| Formula | Space group | Case | Theory | Remark | Result |
|---|---|---|---|---|---|
| In4SeS | Amm2 | +1.5% biaxial strain in the (001) plane, other dimensions held | r²SCAN | - | average nearest-neighbour interatomic distance 2.841 Å; d_min(In–first shell) 2.807 Å; d_max from In to its first coordination shell 3.225 Å |
| MnB4 | Immm, No. 71 | +1.5% biaxial strain in the (001) plane, other dimensions held | GGA-PBEsol | - | average nearest-neighbour interatomic distance 1.779 Å; d_min(Mn–first shell) 2.053 Å; d_max from Mn to its first coordination shell 2.204 Å |
| Ba2PrRuO6 | P4/mmm, No. 123 | +4.5% uniaxial strain along [100], other dimensions held | GGA-PBEsol | - | average nearest-neighbour interatomic distance 2.221 Å; d_min(Ru–first shell) 2.010 Å; d_max from Ru to its first coordination shell 2.089 Å |
| Cd2ZnSSe2 | Cmc21, No. 36 | +2.4% uniaxial strain along [100], other dimensions held | HSE | - | average nearest-neighbour interatomic distance 2.483 Å; d_min(Se–first shell) 2.500 Å; d_max from Se to its first coordination shell 2.685 Å |
| Pd5AuAgIn5 | Cm, No. 8 | +1% biaxial strain in the (100) plane, other dimensions held | r²SCAN | - | average nearest-neighbour interatomic distance 2.773 Å; d_min(Pd–first shell) 2.747 Å; d_max from Pd to its first coordination shell 2.922 Å |
| Sc3CoAg2 | Cmmm, No. 65 | +2.4% biaxial strain in the (001) plane, other dimensions held | r²SCAN | - | average nearest-neighbour interatomic distance 2.806 Å; d_min(Sc–first shell) 2.700 Å; d_max from Sc to its first coordination shell 3.631 Å |
| stannite Cu2ZnGeTe4 | - | +1% biaxial strain in the (110) plane, other dimensions held | r²SCAN | - | average nearest-neighbour interatomic distance 2.596 Å; d_min(Te–first shell) 2.569 Å; d_max from Te to its first coordination shell 2.689 Å |
| LiCdInSe3 | Cm, No. 8 | +3% biaxial strain in the (010) plane, other dimensions held | HSE | - | average nearest-neighbour interatomic distance 2.609 Å; d_min(Cd–first shell) 2.655 Å; d_max from Cd to its first coordination shell 2.757 Å |
| SbTe2 | C2/m, No. 12 | on the lattice of AsTe2 | r²SCAN | - | average nearest-neighbour interatomic distance 2.889 Å; ⟨d_NN⟩ (Sb site, 5-fold coordination) 2.981 Å |
| CoPb2 | Fddd | on the lattice of CoIn2 | GGA-PBEsol | - | average nearest-neighbour interatomic distance 2.658 Å; ⟨d_NN⟩ (Pb site, 4-fold coordination) 2.700 Å |
| NbTa5Mo6 | Immm | +5.4% shear strain between [001] and [010] | r²SCAN | - | average nearest-neighbour interatomic distance 2.714 Å; d_min(Mo–first shell) 2.710 Å; d_max from Mo to its first coordination shell 2.866 Å |
| P2-type NaCoO2 | - | +3% shear strain between [1-100] and [0001] | HSE | - | average nearest-neighbour interatomic distance 2.012 Å; d_min(Co–first shell) 1.920 Å; d_max from Co to its first coordination shell 1.930 Å |
| Nb5Te2 | I4/mmm, No. 139 | +2% biaxial strain in the (001) plane, other dimensions held | r2SCAN+D3(BJ) | - | average nearest-neighbour interatomic distance 2.897 Å; d_min(Te–first shell) 2.879 Å; d_max from Te to its first coordination shell 3.509 Å |
| ScY6GaN8 | P3m1, No. 156 | on the lattice of ScIn6GaN8 | r²SCAN | - | average nearest-neighbour interatomic distance 2.090 Å; ⟨d_NN⟩ (Y site, 4-fold coordination) 2.169 Å |
| LaGa2 | P6/mmm, No. 191 | on the lattice of CaGa2 | GGA-PBEsol | - | average nearest-neighbour interatomic distance 2.726 Å; ⟨d_NN⟩ (La site, 12-fold coordination) 3.187 Å |
| NaAu5Zn | I-4m2, No. 119 | on the lattice of SrAu5Zn | r²SCAN | - | average nearest-neighbour interatomic distance 2.825 Å; ⟨d_NN⟩ (Na site, 12-fold coordination) 3.250 Å |
| Fe3CoPt2Ni2 | Pmmm, No. 47 | +1.5% uniaxial strain along [100], other dimensions held | GGA-PBEsol | - | average nearest-neighbour interatomic distance 2.558 Å; d_min(Fe–first shell) 2.545 Å; d_max from Fe to its first coordination shell 2.609 Å |
| rutile IrO2 | - | +2.25% shear strain between [110] and [001] | r²SCAN | - | average nearest-neighbour interatomic distance 1.958 Å; d_min(O–first shell) 1.958 Å; d_max from O to its first coordination shell 2.001 Å |
| Fe4B3 | C2/c | +4.5% shear strain between [001] and [010] | GGA-PBEsol | - | average nearest-neighbour interatomic distance 1.948 Å; d_min(B–first shell) 1.797 Å; d_max from B to its first coordination shell 2.374 Å |
| ordered AlP0.5As0.5 | P-4m2, No. 115 | on the lattice of Ga2PAs | r²SCAN | - | average nearest-neighbour interatomic distance 2.399 Å; ⟨d_NN⟩ (Al site, 4-fold coordination) 2.406 Å |
| WMoRu5Ag | Amm2, No. 38 | +2.4% biaxial strain in the (001) plane, other dimensions held | r²SCAN | - | average nearest-neighbour interatomic distance 2.698 Å; d_min(Ru–first shell) 2.639 Å; d_max from Ru to its first coordination shell 2.886 Å |
| Zr2Pt2Se7Te | P3m1, No. 156 | +1.2% shear strain between [1-100] and [11-20] | r2SCAN+D3(BJ) | - | average nearest-neighbour interatomic distance 2.617 Å; d_min(Te–first shell) 2.610 Å; d_max from Te to its first coordination shell 2.616 Å |
| La6PAs5 | C2/m, No. 12 | +1.5% shear strain between [001] and [010] | r²SCAN | - | average nearest-neighbour interatomic distance 3.065 Å; d_min(La–first shell) 3.046 Å; d_max from La to its first coordination shell 3.124 Å |
| Hf4ZrAg5 | P4/mmm | - | r²SCAN | doubtful | average nearest-neighbour interatomic distance 2.993 Å |
| Li7TaO6 | R3 | +1% biaxial strain in the (10-10) plane, other dimensions held | HSE | - | average nearest-neighbour interatomic distance 1.930 Å; d_min(O–first shell) 1.868 Å; d_max from O to its first coordination shell 2.081 Å |
| BaTiAs2O8 | P-3, No. 147 | +4.5% biaxial strain in the (0001) plane, other dimensions held | HSE | - | average nearest-neighbour interatomic distance 1.822 Å; d_min(O–first shell) 1.662 Å; d_max from O to its first coordination shell 1.942 Å |
| CaSeO4 | I41/a, No. 88 | on the lattice of CaMoO4 | r²SCAN | - | average nearest-neighbour interatomic distance 1.799 Å; ⟨d_NN⟩ (Se site, 4-fold coordination) 1.662 Å |
| Pd3TaTeSe7 | Pm, No. 6 | on the lattice of Pt3TaTeSe7 | rVV10 | - | average nearest-neighbour interatomic distance 2.571 Å; ⟨d_NN⟩ (Pd site, 6-fold coordination) 2.623 Å |
| CsPdO6Br | P312, No. 149 | on the lattice of CsPdO6I | r²SCAN | - | average nearest-neighbour interatomic distance 1.991 Å; ⟨d_NN⟩ (Br site, 6-fold coordination) 1.832 Å |
| RhSn2 | Pnma, No. 62 | +5.4% shear strain between [001] and [100] | r²SCAN | - | average nearest-neighbour interatomic distance 2.728 Å; d_min(Sn–first shell) 2.696 Å; d_max from Sn to its first coordination shell 3.632 Å |
| Ru3Ir2PdNi6 | Pmm2, No. 25 | on the lattice of Fe3Ir2PdNi6 | GGA-PBEsol | - | average nearest-neighbour interatomic distance 2.507 Å; ⟨d_NN⟩ (Ru site, 12-fold coordination) 2.548 Å |
| VCuAl | P4/nmm | -1.5% biaxial strain in the (100) plane, other dimensions held | r²SCAN | - | average nearest-neighbour interatomic distance 2.485 Å; d_min(Al–first shell) 2.516 Å; d_max from Al to its first coordination shell 3.068 Å |